Simulation summary

DFT (PBEsol) gives orthorhombic V3Mn6AlGa2 (space group Immm) (remark: doubtful) a mixing enthalpy with respect to Fm-3m VMn2Ga and Fm-3m VMn2Al of -1.411 meV/atom, a Hill-averaged Poisson ratio of 0.295, a longitudinal sound velocity vl (polycrystalline) of 6.755 km/s, a transverse sound velocity vt of the polycrystalline aggregate of 3.641 km/s and a Debye characteristic temperature from elastic data of 531.6 K.